DFT results

| compound | symmetry | case | functional | remark | result | experimental value |
|---|---|---|---|---|---|---|
| α-SnO | - | 2D form, 2 layers thick | DFT (LDA) | - | ionization potential (IP) 4.81 eV | SnO (P4/nmm): ionisation energy 4.65 eV (film, p-type, measured in air, photoelectron spectroscopy in air) |
| W | - | (111) surface slab, ≈7-Å-thick layer | r²SCAN+rVV10 | - | vacuum work function 4.41 eV | - |
| rhombohedral GaInSeTe | R3m | 2D form, 1L | revPBE+D3(BJ) | doubtful: it includes the strain energy of another functional's geometry | E_form -0.24 eV/atom | - |
| In2CS | R3m | (11-20) surface, 3.8 Å film | PET-OMat-S (machine-learned potential) | - | surface energy per unit area 0.60 J/m² | - |
| rhombohedral ordered In0.5Ga0.5Se | R3m | - | PBE+D3(BJ) | - | wavenumber of the lowest-lying optical phonon at the Brillouin zone centre (negative if imaginary) 46.32 cm^-1 | - |
| (11-20) hexagonal ZnTe surface | P6_3mc | slab thickness = 12.8 Å | AM05 | - | CBM depth below vacuum 3.17 eV | ZnTe (zincblende, F-43m): electron affinity 3.53 eV (300 K) |
| cubic iron aluminum indium carbide Fe6AlInC2 | Fm-3m | - | DFT-PBE | - | magnetic moment 0.62 Bohr magnetons per atom | - |
| monoclinic tungsten molybdenum vanadium sulfide WMo2VS8 | Cm | neutral W_Mo (site 1 of 2), 24-atom supercell | PBE+D3(BJ) | - | electronic density of states near the Fermi level (within about 0.4 eV) 0.239 states/eV per atom | - |
| (11-20) trigonal Al3PAsSb surface | P3m1 | slab thickness = 6.2 Å | MACE-MPA-0 (machine-learned potential) | - | surface energy per unit area 0.55 J/m² | - |
| rhombohedral WSeTe | R3m | 2D form, 1L | PBE+D3(BJ) | doubtful | CBM depth below vacuum 3.81 eV | - |
| cubic TiCo2Mn intermetallic | Fm-3m | neutral Co_Mn, 32-atom supercell | DFT (LDA) | doubtful | electronic density of states near the Fermi level (within about 0.4 eV) 0.858 states/eV per atom; total spin moment per cell 34.86 Bohr magnetons | - |
| (11-20) trigonal ordered ZnS0.5Te0.5 surface | P3m1 | slab thickness = 6.1 Å | HSE03 | - | calculated energy gap 2.82 eV | bulk ZnS0.5Te0.5 (alloy): band gap 2.36 eV |
| Na4TiO4 | P-1 | - | DFT-PBEsol | - | E_form -2.13 eV/atom | - |
| rhombohedral ordered Li2S0.5Se0.5 | R-3m | - | PBE+D4 | - | effective mass of electrons 0.43 mₑ | - |
| triclinic ZnMg3Si4N8 | P1 | neutral V_N (site 4 of 8), 32-atom supercell | DFT-HSE06 | - | calculated largest energy gap near the Fermi level 1.853 eV; calculated ε(lowest unoccupied) − ε(highest occupied) 1.354 eV; total spin moment per cell 1 Bohr magnetons; highest spin moment of any atom 0.068 Bohr magnetons | - |
| Cd7S5Se2 | R3m | - | DFT-PBE | - | calculated largest energy gap near the Fermi level 0.569 eV; calculated ε(lowest unoccupied) − ε(highest occupied) 0.569 eV | - |
| monoclinic AlNbO4 | C2/m | (100) surface, 17.4 Å film | HSE06@PBE | - | ionization potential (IP) 8.92 eV | - |
| (110) chalcopyrite GaAgS2 surface | - | slab thickness = 6.0 Å | DFT-PBEsol | - | calculated energy gap 1.72 eV | bulk GaAgS2 (I-42d): band gap 2.6 eV |
| laitakarite (Bi4Se3) | R-3m | neutral Bi vacancy (next to 6 Se), 28-atom cell | r²SCAN+D3(BJ) | - | calculated largest energy gap near the Fermi level 0.342 eV; calculated ε(lowest unoccupied) − ε(highest occupied) 0.000 eV | - |
| MgGeN2 | R3m | neutral N vacancy (next to 3 Ge and 1 Mg), 28-atom cell, from the pure elements | MACE-MPA-0 (machine-learned potential) | - | defect formation enthalpy ΔH_f 1.94 eV | - |
| 2H-SnS2 | P-3m1 | I_S, (0001)-oriented, in-plane biaxial strain of +1.6%, 1 of 18 sites doped | DFT (LDA) | doubtful: it includes the strain energy of another functional's geometry | ΔE_sub 0.25 eV | - |
| rhombohedral copper aluminum titanium oxide CuAlTi2O6 | R3 | - | MACE-MPA-0 (machine-learned potential) | - | C44 61.54 GPa; VRH Poisson's ratio 0.325; longitudinal wave speed c_L in a polycrystal 7.905 km/s; transverse elastic wave velocity in the polycrystal 4.023 km/s; θ_D from the mean sound velocity 620.6 K | - |
| Hf3VO8 | C2/m | - | DFT-PBEsol | doubtful | E_form -3.17 eV/atom | - |
| trigonal SnSSe | P-3m1 | - | PBE+D3(BJ) | - | unit-cell parameter a 3.757 Å; unit-cell edge length c 11.78 Å | a = 3.708 Å (hexagonal, single crystal, first of two samples) |